Within harmonic transition-state theory on r²SCAN+rVV10//rev-vdW-DF2, the reaction Ir(MeCp)(cod)* → Ir(cod)* + (MeCp)* on Ir(111) precovered with 7.4 O per nm² (1.61 nm² cell, cod: 1,5-cyclooctadiene) (remark: the same calculation in rev-vdW-DF2 missed its lab check on clean surfaces' barriers; includes a transfer of charge that depends on the cell, and is probably overstated; DFT didn't follow the whole path; may be too fast, as any rise to the separated fragments isn't counted) is found to have a log10 of the forward rate constant in s⁻¹ (200 °C) of -2.6, a log10 of the forward rate constant in s⁻¹ (300 °C) of 0.1 and a log10 of the forward rate constant in s⁻¹ (400 °C) of 2.0.

the reaction CH3C(CH)CH3* → CH3C(C)CH3* + H* on Al/Ru-terminated RuAl(110) was studied in harmonic transition-state theory on rev-vdW-DF2 (remark: this method missed its lab check on barriers), where its log10 of the forward rate constant in s⁻¹ (200 °C) equals 11.8, its log10 of the forward rate constant in s⁻¹ (300 °C) equals 12.2, its log10 of the forward rate constant in s⁻¹ (400 °C) equals 12.4 and its log10 of the backward rate constant in s⁻¹ (300 °C, per site at unit coverages) equals 5.8.

the decomposition of adsorbed Ta(CH3)3Cl2 to adsorbed Ta(CH3)3Cl and adsorbed Cl on aluminum-terminated Al3Ta(110) with 17.2 preadsorbed aluminum atoms per square nanometer (in-plane cell area 1.4 nm²) was studied in harmonic transition-state theory on optB88-vdW//rev-vdW-DF2 (remark: the same calculation in rev-vdW-DF2 missed its lab check on clean surfaces' barriers; may be too fast, as any rise to the separated fragments isn't counted), where its log10 of the forward rate constant in s⁻¹ (200 °C) equals 9.4, its log10 of the forward rate constant in s⁻¹ (300 °C) equals 9.9, its log10 of the forward rate constant in s⁻¹ (400 °C) equals 10.3 and its log10 of the reaction probability per collision from the gas (300 °C) equals -2.3.

Within harmonic transition-state theory on RPBE//rev-vdW-DF2, Ti(CH3)Cl3* → TiCl3* + CH3* on silicon-terminated C54-TiSi2(111) with 17.6 preadsorbed H/nm² (in-plane cell area 1.36 nm²) (remark: the surface itself rearranges; the layer rearranges into a higher form than its reference, and a lower one may exist; it may split as it lands; the layer has a lower arrangement that the search missed; the barrier may be far too high, as the path may not begin at the reactant's lowest pose; the search may have missed a lower arrangement of the layer; may include a further rebuilding of the surface; only an estimate, as no saddle converged; may be too fast, as any rise to the separated fragments isn't counted; the reactant is unbound in this method, so this means little) is found to have a log10 of the forward rate constant in s⁻¹ (200 °C) of 7.1, a log10 of the forward rate constant in s⁻¹ (300 °C) of 8.2 and a log10 of the forward rate constant in s⁻¹ (400 °C) of 8.9.